Q: What does r2SCAN give for NbSnTa14 (Cmmm)?
A: The ρλ along the worst axis is 14.8 ×10⁻¹⁶ Ω m².

Q: What does r2SCAN give for AuNbPd (I4mm)?
A: The ρλ along the worst axis is 11.0 ×10⁻¹⁶ Ω m².

Task: estimate the r2SCAN result for Y3Co7Zn2 (R-3m).
Answer: ρλ along the worst axis 21.4 ×10⁻¹⁶ Ω m² and transport spin polarization Pt 46 %

Q: What does r2SCAN give for LaSi3Y (Cmcm)?
A: The ρλ along the worst axis is 38.2 ×10⁻¹⁶ Ω m².

Q: What does r2SCAN give for CrMo4Nb3 (P4/mmm)?
A: The ρλ along the worst axis is 11.7 ×10⁻¹⁶ Ω m².

Q: What does r2SCAN give for Au5NbPd6 (Cmmm)?
A: The ρλ along the worst axis is 23.8 ×10⁻¹⁶ Ω m².

Task: estimate the r2SCAN result for Y5Sc4Pd4 (I4/m).
Answer: ρλ along the worst axis 81.2 ×10⁻¹⁶ Ω m²

Q: What does r2SCAN give for LiP2Pd2Y (P-3m1)?
A: The ρλ along the worst axis is 14.9 ×10⁻¹⁶ Ω m².

Q: What does r2SCAN give for V4AuC2S (P-6m2)?
A: The ρλ along the worst axis is 21.1 ×10⁻¹⁶ Ω m².

Task: estimate the r2SCAN+rVV10 result for CuPd2Te6 (P-31m).
Answer: ρλ along the worst axis 13.6 ×10⁻¹⁶ Ω m²

Task: estimate the r2SCAN result for BiRhTe (Pmn21).
Answer: ρλ along the worst axis 68.6 ×10⁻¹⁶ Ω m²

Q: What does r2SCAN give for FeGe2In3Y3 (P-62m)?
A: The ρλ along the worst axis is 109 ×10⁻¹⁶ Ω m².

Q: What does r2SCAN give for Ca3Co8P8Y (P4/mmm)?
A: The ρλ along the worst axis is 17.1 ×10⁻¹⁶ Ω m² and the transport spin polarization Pt is 32 %.

Task: estimate the r2SCAN result for Ga2Mn5V (I4/mmm).
Answer: ρλ along the worst axis 20.1 ×10⁻¹⁶ Ω m² and transport spin polarization Pt 72 %

Q: What does r2SCAN give for BiFePd6 (P4/mmm)?
A: The ρλ along the worst axis is 42.4 ×10⁻¹⁶ Ω m².

Q: What does r2SCAN give for AlNiPtZn (P4mm)?
A: The ρλ along the worst axis is 12.0 ×10⁻¹⁶ Ω m².